Simulation summary

- titanium nitride in Fm-3m, cubic, Sn diffusion by exchange with a vacancy, replacing nitrogen, with a nitrogen-site vacancy as its partner: r²SCAN Bader charge on Sn in the most stable configuration -0.91 e, magnetic moment of the tin atom in the minimum-energy configuration 0 Bohr magnetons, defect-induced volume change upon relaxation, lowest-energy state 21.3 Å^3, nearest tin-titanium separation in the lowest-energy state 2.36 Å, nearest tin-nitrogen separation in the lowest-energy state 2.94 Å